ordered inverse spinel zinc orthostannate (P4₁22), arsenic interstitial defect (Asᵢ), under the most favourable growth conditions for the dopant, Δμ_As = 0 eV relative to the elemental phase by r2SCAN with HSE06 band edges (remark: a lower state may be missing; the guest may have taken a host atom's site; an unsure finite-size correction; not checked against measurements) → formation energy (charge +5, Fermi level at VBM) -6.62 eV
Ge₄SeS₃ (P1̄), magnesium interstitial defect (Mgᵢ), atomically ordered alloy, growth limit most favourable to defect formation, magnesium chemical potential of -2.93 eV measured from the element by r2SCAN+rVV10 with HSE06 band edges (remark: a lower state may be missing; the guest may have taken a host atom's site; not checked against measurements) → formation energy (charge 0, Fermi level at VBM) 2.85 eV, formation energy with the Fermi level at midgap 2.85 eV
zinc-blende ZnS (F4̄3m), tellurium at the sulfur position (TeS), growth conditions chosen to minimise the dopant's formation energy, chemical potentials of -1.14 eV (Te) and -1.97 eV (S) referenced to the elements by r2SCAN with HSE06 band edges (remark: not checked against measurements) → formation energy (charge +1, Fermi level at VBM) 0.29 eV, formation energy (charge 0, Fermi level at VBM) 0.54 eV, formation energy with the Fermi level at midgap 0.54 eV
YAG (YAG) (Ia3̄d), nitrogen at the oxygen position (NO), growth conditions chosen to minimise the dopant's formation energy, chemical potentials of -1.03 eV (N) and -4.18 eV (O) referenced to the elements by r2SCAN with HSE06 band edges (remark: not checked against measurements) → formation energy (charge +3, Fermi level at VBM) -2.07 eV
GaAl3P4 (P-43m), Ni on Al's site, an ordered alloy, in the growth that favours it most, with chemical potentials relative to the elements of -0.66 eV for Ni and -1.19 eV for Al by r2SCAN with HSE06 band edges (remark: not checked against measurements) → formation energy (charge 0, Fermi level at VBM) 1.96 eV, formation energy (charge -1, Fermi level at VBM) 2.96 eV, formation energy (charge -2, Fermi level at VBM) 5.07 eV, formation energy with the Fermi level at midgap 1.80 eV
trigonal yttrium oxyfluoride, bismuth at the yttrium position (BiY), growth conditions chosen to minimise the dopant's formation energy, chemical potentials of 0 eV (Bi) and -6.71 eV (Y) referenced to the elements by r2SCAN with HSE06 band edges (remark: not checked against measurements) → formation energy (charge +2, Fermi level at VBM) -2.08 eV, formation energy (charge +1, Fermi level at VBM) -1.10 eV, formation energy (charge 0, Fermi level at VBM) 0.23 eV, formation energy with the Fermi level at midgap 0.23 eV
Al₇BN₈ (Cm), palladium at the aluminum position (PdAl), ordered alloy, 4-fold N-coordinated 4b site, mean host bond length 1.90 Å, optimal growth conditions for incorporation on this site, μ(Pd) = -0.13 eV and μ(Al) = -2.23 eV with respect to the elements by r2SCAN with HSE06 band edges (remark: the host itself is unstable; the chemical potentials are unsure; not checked against measurements) → formation energy (charge +3, Fermi level at VBM) 1.00 eV, formation energy (charge +2, Fermi level at VBM) 1.99 eV, formation energy (charge +1, Fermi level at VBM) 3.19 eV, formation energy (charge 0, Fermi level at VBM) 4.62 eV, formation energy (charge -1, Fermi level at VBM) 7.13 eV, formation energy (charge -2, Fermi level at VBM) 10.29 eV
wurtzite CdS (P63mc), interstitial Au, in the growth that favours it most, with chemical potentials relative to the elements of 0 eV for Au by r2SCAN+rVV10 with HSE06 band edges (remark: a lower state may be missing; the defect may not keep this charge in a larger cell; not checked against measurements) → formation energy (charge +2, Fermi level at VBM) 0.81 eV
galena (lead sulfide) (Fm3̄m), gadolinium at the lead position (GdPb), growth conditions chosen to minimise the dopant's formation energy, chemical potentials of -4.04 eV (Gd) and 0 eV (Pb) referenced to the elements by r2SCAN+rVV10 with HSE06 band edges + a hydrogenic model with r2SCAN's band mass (remark: the guest's 4f shell is frozen; not checked against measurements) → formation energy (charge 0, Fermi level at VBM) 0.22 eV
Bi₃SbTe₆ (R3̄m), germanium at the tellurium position (GeTe), site 6c of an ordered alloy, 3 Bi neighbours, ⟨d⟩ = 3.07 Å, most favourable growth regime, elemental-referenced chemical potentials of 0 eV (Ge) and -0.22 eV (Te) by r2SCAN+rVV10 with HSE06 band edges (remark: not checked against measurements) → formation energy (charge +4, Fermi level at VBM) 1.22 eV, formation energy (charge +3, Fermi level at VBM) 1.71 eV, formation energy (charge +2, Fermi level at VBM) 1.65 eV, formation energy (charge +1, Fermi level at VBM) 2.12 eV, formation energy (charge 0, Fermi level at VBM) 1.92 eV, formation energy (charge -2, Fermi level at VBM) 2.18 eV
InAlP2 (P-4m2), Rh on In's site, in the growth that favours it most, with chemical potentials relative to the elements of -1.3 eV for Rh and -0.3 eV for In by r2SCAN with HSE06 band edges (remark: an unsure finite-size correction; not checked against measurements) → formation energy (charge -3, Fermi level at VBM) 8.53 eV
rutile magnesium fluoride (P4₂/mnm), manganese at the magnesium position (MnMg), growth conditions chosen to minimise the dopant's formation energy, chemical potentials of 0 eV (Mn) and -2.68 eV (Mg) referenced to the elements by r2SCAN with HSE06 band edges (remark: an unsure finite-size correction; not checked against measurements) → formation energy (charge +2, Fermi level at VBM) -5.23 eV